amorphous Ga50Ge30W20 oxide / r2SCAN+rVV10 (remark: a learned potential made the glass) / harmonic specific heat at 500 K: 0.511 J/(g K) / harmonic specific heat at 600 K: 0.532 J/(g K)
non-crystalline Pb–Te–O (3.4 at.% Pb, 31 at.% Te and 65.5 at.% O) / r2SCAN+rVV10 (remark: a learned potential made the glass; this method failed its lab check; its conductivities tend to be low) / Allen-Feldman thermal conductivity at 300 K: 0.485 W/(m K) / thermal diffusivity α at 300 K: 0.240 mm²/s
non-crystalline Si–Zr–Ti–B–O (24.6 at.% Si, 4 at.% Zr, 3 at.% Ti, 2 at.% B and 66.3 at.% O) / r2SCAN+rVV10 (remark: a learned potential made the glass) / minimum thermal conductivity at 300 K (Cahill-Pohl model): 0.95 W/(m K) / Cahill-Pohl lower limit to the thermal conductivity at high T: 1.1 W/(m K) / longitudinal acoustic (LA) sound velocity vLA: 5.21 km/s / transverse sound speed cT: 3.08 km/s
non-crystalline Zr–Zn–O (24 at.% Zr, 14.1 at.% Zn and 62 at.% O) / r2SCAN+rVV10 (remark: a learned potential made the glass) / harmonic specific heat at 500 K: 0.550 J/(g K) / harmonic specific heat at 600 K: 0.567 J/(g K)
amorphous Hf46Al30Si24 oxide / r2SCAN+rVV10 (remark: a learned potential made the glass) / mass density: 6.11 g/cm3
non-crystalline Hf–Zr–Si–O (16.7 at.% Hf, 10.3 at.% Zr, 6.3 at.% Si and 66.7 at.% O) / r2SCAN+rVV10 (remark: a learned potential made the glass) / minimum thermal conductivity at 300 K (Cahill-Pohl model): 0.99 W/(m K) / Cahill-Pohl lower limit to the thermal conductivity at high T: 1.1 W/(m K) / longitudinal acoustic (LA) sound velocity vLA: 5.22 km/s / transverse sound speed cT: 2.78 km/s
non-crystalline SiN1.333, interstitial Mg atom, mean across sites / HSE06 (remark: this method failed its lab check in oxides; a learned potential made the glass; the carrier often lies away from the defect) / (+2/+1) defect level above the top of the valence band: 2.35 eV / (+2/+1) defect level below the bottom of the conduction band: 1.86 eV / (+1/0) defect level above the top of the valence band: 2.35 eV / donor ionization energy (+1/0): 1.86 eV / (+2/0) defect level above the top of the valence band: 2.35 eV / (+2/0) defect level below the bottom of the conduction band: 1.86 eV
non-crystalline In–Ga–Zn–O (23.3 at.% In, 10 at.% Ga, 8.3 at.% Zn and 58.3 at.% O) / r2SCAN+rVV10 (remark: a learned potential made the glass) / harmonic specific heat at 100 K: 0.185 J/(g K) / harmonic specific heat at 150 K: 0.266 J/(g K) / harmonic specific heat at 200 K: 0.327 J/(g K) / harmonic specific heat at 250 K: 0.371 J/(g K) / harmonic specific heat at 300 K: 0.404 J/(g K) / harmonic specific heat at 400 K: 0.444 J/(g K)
non-crystalline AsSbSeS (atomic ratio As:Sb:Se:S = 21:9:14:56) / a learned potential / mass density: 3.325 g/cm3 / atomic number density: 35.948 atoms/nm³
a-Fe3P / r2SCAN (remark: a learned potential made the glass) / mass density: 7.026 g/cm3 / mean number of nearest neighbours: 12.065 / average bond length d_avg: 2.551 Å / energy of formation from the elements: -0.150 eV/atom
amorphous Sn76Mg18Ga6 oxide / r2SCAN+rVV10 (remark: a learned potential made the glass; this method failed its lab check; its conductivities tend to be low) / thermal conductivity (Allen-Feldman, 600 K): 0.959 W/(m K)
non-crystalline Nb2O5, N-on-O substitution, site average at EF = Ev, μ values from the N2 and O2 molecules / r2SCAN (remark: the same calculation in HSE06 failed its lab check; a learned potential made the glass) / ΔEf (charge state +1): 3.00 eV / ΔEf (charge state 0): 5.05 eV / ΔEf (charge state -1): 6.07 eV
non-crystalline Zr–Ti–Pb–O (17.9 at.% Zr, 10.7 at.% Ti, 7.1 at.% Pb and 64.3 at.% O) / r2SCAN+rVV10 (remark: a learned potential made the glass) / optical relative permittivity ε_opt: 4.84 / static permittivity εs: 26.0
non-crystalline TeO2, Ti-on-Te substitution / HSE06 (remark: this method failed its lab check; a learned potential made the glass; the carrier often lies away from the defect) / site-to-site spread (1σ) of the (+1/0) transition level above the valence band maximum: 0.17 eV / site-to-site spread (1σ) of the (0/-2) transition level above the valence band maximum: 0.20 eV
non-crystalline Hf–La–O–N (28.2 at.% Hf, 12.1 at.% La, 29.8 at.% O and 29.8 at.% N) / r2SCAN+rVV10 (remark: a learned potential made the glass) / mean Born effective charge (BEC) on hafnium atoms: 4.61 e / mean Born effective charge (BEC) on lanthanum atoms: 4.24 e / mean Born effective charge (BEC) on nitrogen atoms: -3.33 e / mean Born effective charge (BEC) on oxygen atoms: -2.76 e
non-crystalline Si2N2O, S-on-N substitution, mean across sites / HSE06 (remark: this method missed its lab check in oxides; a learned potential made the glass) / ε_vert(0→+1) − E_VBM: 0.82 eV / vertical transition level (0 → +1), depth below the conduction band minimum: 3.77 eV / ε_vert(0→-1) − E_VBM: 3.99 eV / vertical transition level (0 → -1), depth below the conduction band minimum: 0.60 eV